Computed values

Compound	Case	Functional	Remark	Result
(101)-oriented SiO₂ in the alpha-cristobalite phase with 4.9 surface F atoms per nm²	etch step (*O)3SiF + HF(g) + HF(g) → (*O)2SiF2 + *OH + HF(g) (HF breaking the Si-O back bond, with a second HF as the proton's relay), 1.63 nm² surface cell	HSE06-D3(BJ)//r2SCAN+rVV10 with a ωB97M-V cluster correction	not checked against measurements; a better way to the gas may need less	desorption energy E_des of the volatile product 0.31 eV
surface-fluorinated wurtzite ZnO(101̄0), θ(F) = 11.9 nm⁻²	ligand transfer F* + Si(CH3)3(NMe2) → NMe2* + SiF(CH3)3, which hands NMe2 to a top Zn atom (originally bonded to 4 F and 1 O), 1.34 nm² surface cell	rev-vdW-DF2//r2SCAN+rVV10	not checked against measurements; includes a rearrangement after desorption; its electronic state is in doubt; the path was followed in a higher electronic state; the surface is metastable, as it has a lower form	ΔE_des of the gaseous product -0.47 eV
β-Si₃N₄(0001) slab capped with 6.0 NH₂/nm² and 6.0 NH/nm²	etch step (*N)2(*NH)Si(OH) + HF(g) + H2O(g) → (*N)2SiF(OH)···*NH2 + H2O(g) (HF adding across the Si-N back bond (to *NH), with H2O as the proton's relay), 1.50 nm² surface cell	HSE06-D3(BJ)//r2SCAN+rVV10 with a CCSD(T) cluster correction	not checked against measurements; a better way to the gas may need less	desorption energy E_des of the volatile product 0.64 eV
dimer-reconstructed Si(100)-(2×1) surface with each dimer atom capped by one F	etch step (*Si)2(*SiF)Si• + Cl2(g) → (*Si)2(*SiF)SiCl + Cl(g) (the dangling bond taking Cl from Cl2), 1.18 nm² surface cell	RPBE//r2SCAN+rVV10	not checked against measurements; other bonds change too; the path was followed in a higher electronic state	ΔE_des of the gaseous product 1.35 eV
(110) surface of molybdenum carrying 3.6 Cl per nm² on the terrace	etch step *MoCl3 + *Cl → MoCl4(g) (the Mo is an adatom, and takes Cl from the terrace), 1.12 nm² surface cell	rev-vdW-DF2//r2SCAN+rVV10	not checked against measurements; a structure isn't fully relaxed; its electronic state is in doubt; the open-shell product is less sure	ΔE_des of the gaseous product 5.52 eV
GaN(101̄0) with coadsorbed OH (one on each surface Ga) and H (one on each surface N)	etch step *Ga + *NH2 + HF(g) → *Ga-F + NH3(g) (HF turning NH2 into NH3; once the site has reacted with 1 HF), 0.99 nm² surface cell	rev-vdW-DF2//r2SCAN+rVV10	not checked against measurements; a better way to the gas may need less	desorption energy E_des of the volatile product 0.42 eV
amorphous HfO₂ at zero adsorbate coverage	etch step *Hf + *OH + HBr(g) → *Hf-Br + H2O(g) (HBr turning OH into H2O; once the site has reacted with 1 HBr), 1.19 nm² surface cell	ωB97M-V//r2SCAN+rVV10	not checked against measurements; a better way to the gas may need less; one patch of a glass that a learned potential made	ΔE_des of the gaseous product 0.79 eV
(0001) surface of ruthenium carrying 1.0 F per nm² on the terrace	etch step *RuO3 + *F → RuO3F(g) (the Ru is an adatom, and takes F from the terrace), 1.01 nm² surface cell	RPBE//r2SCAN+rVV10	not checked against measurements; a structure isn't fully relaxed; its electronic state is in doubt; other bonds change too; the open-shell product is less sure	ΔE_des of the gaseous product 3.35 eV